Simulation summary

At the HSE06+D3(BJ) level, RuNO2F6 (Cmmm) (at 4.5 GPa) shows a min. optical phonon freq. at Γ (imag. as negative) of -30.94 cm-1.